Calculated properties

[r2SCAN+rVV10] cubic Ti4Co7Ge6 (#229), arsenic on the germanium site, 1 of 12 replaced: substitution energy E_sub = -0.1 eV
[DFT (LDA)] tetragonal Ba2IrZnN (#123) (remark: doubtful: it includes the strain energy of another functional's geometry): formation enthalpy = -0.5 eV per atom
[DFT-r2SCAN] YGeS (I4/mmm), In substituting for Ge, 1 in 10: DOS near E_F (about ±0.4 eV) = 0.331 states/eV per atom
[MACE-MPA-0 (machine-learned potential)] tetragonal Ca4AuZn (#123), (1 1 0) facet, t_film = 10.3 Å: surface energy per unit area = 0.5 J/m²
[PET-OMat-S (machine-learned potential)] tetragonal Zr2MoGe2 (#127): cell volume per atom = 18 A^3/atom
[OFR2] Fe2Co2Pd4AsP3 (Fmm2) (remark: doubtful: it includes the strain energy of another functional's geometry): alloy formation enthalpy from the P-4m2 parent compounds FeCoPd2P2 and FeCoPd2As2 = 1.509 meV per atom
[rVV10] hexagonal Nb2MoVS8 (#187), antimony on the sulfur site (site 1 of 4), 12.5% Sb doping: DOS near E_F (about ±0.4 eV) = 0.419 states/eV per atom, spin polarization near the Fermi level = -13.34 %, total magnetic moment per cell = 1.065 μ_B, largest atomic spin magnetic moment = 0.824 μ_B
[DFT-r2SCAN] monoclinic Mg4CuIn (#15): DOS near E_F (about ±0.4 eV) = 0.338 states/eV per atom